| formula | symmetry | system | method | remark | result | measured |
|---|---|---|---|---|---|---|
| ScBiO3 | Cc, No. 9 | - | HSE06 | - | calculated band gap 3.80 eV | - |
| KCN | Cc | at 2 GPa | PBEsol | - | E_onset (α = 10 μm⁻¹) 6.054 eV; reflectivity at 589 nm 5.674 %; index of refraction at 589 nm 1.625; imaginary part of the refractive index at 589 nm 0.000; index of refraction at 193 nm 2.069; imaginary part of the refractive index at 193 nm 0.243 | KCN (Fm-3m) at ambient pressure: refractive index = 1.41 (single crystal, at 589 nm, 298 K) |
| Au2Ag3NiIn2 | Amm2, No. 38 | - | MACE-MPA-0 (machine-learned potential) | - | volume 18.0 Å3/atom | - |
| TlCdCrCl6 | P312, No. 149 | - | rMS-RPBEl | - | magnetic moment 0.33 μB/atom | - |
| Hf5Ir4Co | P4/mmm | - | PBEsol | not the ground state | volume 16.8 Å3/atom | - |
| TiMo2Si3Ge3 | C2, No. 5 | +2.4% [010] uniaxial strain | HSE06 | - | density of states within about 0.2 eV of the Fermi energy 0.158 states/eV per atom | - |
| MoCo5Al2 | R-3m, No. 166 | - | PBEsol | doubtful | density of states within about 0.2 eV of the Fermi energy 1.013 states/eV per atom; spin polarization near E_F -27.31 %; largest local spin magnetic moment μ_spin 1.571 Bohr magnetons | - |
| wurtzite-stannite MgCu2SiS4 | - | under biaxial strain of +1.5% in the (100) plane | PBEsol | - | electron effective mass 0.22 m_e | - |
| Fe5Ni6Al | Immm, No. 71 | +1.5% strain along the [001] axis, no transverse cell relaxation | HSE06 | - | magnetic moment 1.58 μB/atom | - |
| MgZn2SeTe2 | Immm, No. 71 | - | r2SCAN | - | lowest zone-center optical phonon frequency (negative if imaginary) -55.92 cm^-1 | - |
| HfZrCo2Pd2Zn2 | P-4m2 | - | HSE06 | doubtful: it includes the strain energy of another functional's geometry | formation energy from the elements -0.33 eV per atom | - |
| Rb2LiSbF6 | Fm-3m, No. 225 | - | HSE06+BSE | - | exciton binding energy (lowest direct state) 1.544 eV; first bright exciton energy E_X 4.203 eV; real part of the complex refractive index at 589 nm with excitonic effects 1.726 | - |
| CsRbTeSe | P3m1, No. 156 | - | PBEsol | - | volume 43.0 Å3/atom | - |
| BaAl4 | I4/mmm | -0.75% biaxial strain in the (001) plane | r2SCAN | - | density of states within about 0.2 eV of the Fermi energy 0.246 states/eV per atom; elastic strain energy 0.818 meV atom⁻¹; average of the two in-plane principal stresses (tension taken as positive) -0.783 GPa | - |
| Na3NiO2 | P42/mnm, No. 136 | AFM, alternating (001) planes | mBEEF | doubtful: it includes the strain energy of another functional's geometry | ΔE relative to the ferromagnetic (FM) start 2.43 meV per Ni atom | - |
| La8Sb3As2S3 | C2/m, No. 12 | -0.5% [001] uniaxial strain | PET-OMat-S (machine-learned potential) | - | volume 30.2 Å3/atom | - |
| hexagonal Al4SiC4 | - | -3% equibiaxial strain in (0001), other strain components zero | HSE06 | - | mean distance to the closest neighbouring atom 1.904 Å; minimum distance from Al to its nearest neighbors 1.863 Å; longest Al–neighbour distance in the first coordination sphere 2.092 Å | - |
| Ba2PbS3 | P-3m1, No. 164 | - | PET-OMAD-S (machine-learned potential) | - | volume 29.9 Å3/atom | - |
| silicon diselenide | P-3m1, No. 164 | - | N12-SX | - | calculated E_g^dir 1.973 eV | - |
| LaMnTiPb2 | I-4m2, No. 119 | - | LDA | not the ground state; doubtful | formation energy from the elements -0.04 eV per atom | - |
| SiGe | P3m1, No. 156 | - | GW (G0W0 from HSE06) | - | calculated band gap 1.30 eV | Si0.5Ge0.5 (alloy, amorphous): optical gap = 1.45 eV (film, hydrogenated a-Si,Ge:H, about 50 at.% Ge, glow discharge, Tauc plot) |
| Hf4FeAl2O | P-3m1, No. 164 | - | PBEsol | - | density of states within about 0.2 eV of the Fermi energy 0.592 states/eV per atom; spin polarization near E_F -4.68 %; largest local spin magnetic moment μ_spin 0.265 Bohr magnetons | - |
| PdSn3P4 | Amm2, No. 38 | - | PBEsol+DMFT | - | calculated band gap 0.00 eV | - |
| aluminum selenide | I41md, No. 109 | - | PBEsol | - | elastic stiffness constant C13 9.80 GPa; elastic stiffness constant C33 41.57 GPa; elastic stiffness constant C44 17.63 GPa; VRH Poisson's ratio 0.255; longitudinal sound velocity v_l (polycrystalline) 3.587 km/s; aggregate shear-wave velocity V_S 2.057 km/s | - |
| IrHgTe4 | P2/m, No. 10 | - | PBEsol | - | ⟨d_NN⟩ (Te site, 3-fold coordination) 2.782 Å | - |
| cadmium aluminate | P-42m, No. 111 | - | MS-PBEl | - | volume 13.5 Å3/atom | - |
| Ni9PdSn2 | P4/mmm | - | MACE-MPA-0 (machine-learned potential) | - | elastic stiffness constant C44 103.8 GPa; VRH Poisson's ratio 0.303; longitudinal sound velocity v_l (polycrystalline) 5.397 km/s; aggregate shear-wave velocity V_S 2.870 km/s; Debye temperature derived from elastic moduli 409.7 K | - |
| TaPd3 | Pmmn, No. 59 | - | PET-OMat-S (machine-learned potential) | - | lowest zone-center optical phonon frequency (negative if imaginary) 94.53 cm^-1 | - |
| LiLa2AuO2Se2 | P-4m2, No. 115 | - | PBEsol+D3 | - | elastic stiffness constant C33 104.2 GPa; elastic stiffness constant C44 34.12 GPa; VRH Poisson's ratio 0.301; longitudinal sound velocity v_l (polycrystalline) 4.218 km/s; aggregate shear-wave velocity V_S 2.250 km/s; Debye temperature derived from elastic moduli 283.3 K | - |
| NbMo3SSe7 | P3m1, No. 156 | +1.6% equibiaxial strain in (0001), other strain components zero | r²SCAN+rVV10 | - | density of states within about 0.4 eV of the Fermi energy 0.219 states/eV per atom; elastic strain energy 7.355 meV atom⁻¹; average of the two in-plane principal stresses (tension taken as positive) 3.460 GPa | - |
| Sr2CdPBi | Cmc21, No. 36 | same cell size and shape as Ca2CdPBi | LC-ωPBE | - | E_onset (α = 10 μm⁻¹) 5.912 eV; reflectivity at 589 nm 18.52 %; index of refraction at 589 nm 2.511; imaginary part of the refractive index at 589 nm 0.000; index of refraction at 193 nm 3.804; imaginary part of the refractive index at 193 nm 0.359 | - |
| Nb2Mn3Pd | P63/mmc, No. 194 | - | PBEsol | - | elastic stiffness constant C33 395.7 GPa; elastic stiffness constant C44 91.52 GPa; VRH Poisson's ratio 0.319; longitudinal sound velocity v_l (polycrystalline) 6.449 km/s; aggregate shear-wave velocity V_S 3.322 km/s; Debye temperature derived from elastic moduli 466.2 K | - |